DFT results

At the r2SCAN on HSE06 geometries level, Na on C's site in C (Fd-3m) (charge -1, spin 1, about C2v symmetry, nucleus: C with 3 C at 1.47 Å and 1 Na at 1.93 Å, 3.09 Å from the atom with the most spin, mean of 2 alike) shows a local spin population from Voronoi analysis of 0.122 electrons.
At the PBEsol on HSE06 geometries level, Nb on Hf's site next to Si on Hf's site in monoclinic HfO2 (P21/c) (charge -1, spin 1, about C1 symmetry, nucleus: Si with 5 O at 1.69 to 1.86 Å, part of the defect, 3.26 Å from the atom with the most spin) shows a local spin population from Voronoi analysis of 0.029 electrons.
At the DD-PBE0 on HSE06 geometries level, Cl on O's site next to Sc on Zr's site in monoclinic ZrO2 (P21/c) (charge -1, spin 1/2, on the O site with 3 Zr at a mean 2.09 Å, about C1 symmetry, nucleus: Zr with 7 O at 2.05 to 2.30 Å, 5.6 Å from the atom with the most spin) shows a local spin population from Voronoi analysis of 0.006 electrons.
At the PBEsol on HSE06 geometries level, the S-N pair (S_As–N_As) in zinc-blende GaAs (F4̄3m, #216) (charge 0, spin 1/2, about Cs symmetry, nucleus: Ga with 1 S at 2.42 Å and 3 As at 2.44 to 2.45 Å, 4.46 Å from the atom with the most spin) (remark: this charge is never the stable one; probably depends on the cell's size) shows a local spin population from Voronoi analysis of 0.026 electrons.
According to r2SCAN on HSE06 geometries, Hg on Ga's site in zinc-blende GaP (F-43m) (charge 0, spin 1/2, about Cs symmetry, nucleus: Hg with 4 P at 2.47 to 2.54 Å, part of the defect, 2.54 Å from the atom with the most spin) (remark: probably depends on the cell's size; sensitive to the k-mesh) has a local spin population from Voronoi analysis of 0.044 electrons.
According to hybrid DFT (HSE06), C on Si's site next to P on Si's site in 4H-SiC (P63mc) (4H polytype, charge 0, spin 1/2, on the quasi-cubic site of Si and the quasi-cubic site of Si, about C1 symmetry, nucleus: P with 4 C at 1.71 to 1.84 Å, part of the defect, 3.53 Å from the atom with the most spin) (remark: this charge is never the stable one) has a local spin population from Voronoi analysis of 0.004 electrons and a d-orbital spin population in the atom's PAW sphere of 0.003 electrons.
At the r2SCAN on HSE06 geometries level, the Si-La pair (Si_Al–La_Al) in alpha-Al₂O₃ (charge 0, spin 1/2, about C1 symmetry, nucleus: La with 9 O at 2.09 to 2.97 Å, part of the defect, 2.94 Å from the atom with the most spin) (remark: this charge is never the stable one) shows a local spin population from Voronoi analysis of 0.038 electrons.
At the PBEsol on HSE06 geometries level, Se on O's site in beta-Ga2O3 (C2/m) (charge +3, spin 1/2, on the O site with 3 Ga at a mean 1.91 Å, about C1 symmetry, nucleus: Ga with 4 O at 1.81 to 1.89 Å, 3.1 Å from the atom with the most spin) (remark: this charge is never the stable one) shows a local spin population from Voronoi analysis of 0.000 electrons.
At the r2SCAN on HSE06 geometries level, Hf on Mg's site in MgO (Fm-3m) (charge 0, spin 1, about C2h symmetry, nucleus: Mg with 6 O at 2.07 to 2.11 Å, 3.05 Å from the atom with the most spin, mean of 2 alike) shows a local spin population from Voronoi analysis of 0.009 electrons.
At the hybrid DFT (HSE06) level, the Te-Ge pair (Te_Si–Ge_Si) in diamond cubic Si (Fd3̄m, #227) (charge +1, spin 1/2, about C3v symmetry, nucleus: Te with 3 Si at 2.63 to 2.64 Å and 1 Ge at 2.73 Å, part of the defect, 2.73 Å from the atom with the most spin) (remark: probably depends on the cell's size; sensitive to the k-mesh) shows a local spin population from Voronoi analysis of 0.015 electrons, a s-projected spin magnetization within the atom's PAW sphere of 0.044 electrons, a p-orbital spin population in the atom's PAW sphere of -0.025 electrons and a d-orbital spin population in the atom's PAW sphere of 0.001 electrons.
According to hybrid DFT (HSE06), the S-Mg pair (S_O–Mg_Si) in quartz (SiO₂) (P3₂21, #154) (charge +1, spin 1/2, about C1 symmetry, nucleus: Si with 3 O at 1.59 to 1.61 Å and 1 S at 2.32 Å, 2.32 Å from the atom with the most spin) (remark: this charge is never the stable one) has a local spin population from Voronoi analysis of 0.006 electrons, a s-projected spin magnetization within the atom's PAW sphere of -0.002 electrons, a p-orbital spin population in the atom's PAW sphere of -0.003 electrons and a d-orbital spin population in the atom's PAW sphere of 0.001 electrons.
At the PBEsol on HSE06 geometries level, substitutional vanadium on the Si site in beta-Si₃N₄ (P6₃/m, #176) (charge -2, spin 3/2, about Cs symmetry, nucleus: Si with 4 N at 1.64 to 1.75 Å, 3.14 Å from the atom with the most spin) shows a local spin population from Voronoi analysis of 0.025 electrons.